Computed values

[HSE06-D3(BJ)//r2SCAN+rVV10] methylated amorphous SiO2 (a model of SiOCH), with 2.8 Si-CH3 and 1.4 OH per nm², reaction O-H* + Ru(PhEt)(Et-chd) → O-Ru(PhEt)(Et-chd·H)* (Ru(PhEt)(Et-chd) = (1-ethyl-1,4-cyclohexadiene)(ethylbenzene)ruthenium) at a full inhibitor layer of bis(dimethylamino)dimethylsilane (bound by SiMe2(NMe2)2 + H* → SiC4H12N* + C2H7N; 0.7 per nm²), 1.45 nm² cell (remark: not checked against measurements; one patch of a glass that a learned potential made; the slab may have a lower form): transition-state energy (relative to the separated reactants) = 1.15 eV, activation barrier (from the adsorbed state) = 1.95 eV, shift of the transition-state energy by the inhibitor (inhibited less uninhibited surface, each at its best site) = 0.65 eV, reaction energy (from the separated reactants to the adsorbed products) = -0.03 eV